Simulation summary

low-density amorphous InGaZnO4 (5.53 g/cm³), O atom (bonded to 1 In, 1 Ga and 1 Zn; 2.71 Å from the defect) at an O vacancy holding one H (charge +1; as H on metal; the missing O was bonded to 1 Ga and 2 Zn; nearest metals Zn at 2.1 Å, Ga at 2.2 Å, Zn at 2.5 Å, Zn at 3.3 Å and Ga at 3.8 Å) by LAK on r2SCAN geometries (remark: such values missed their lab check; a learned potential made the glass; includes a lasting rearrangement of the glass) → quadrupole coupling C_Q of ¹⁷O 5.08 MHz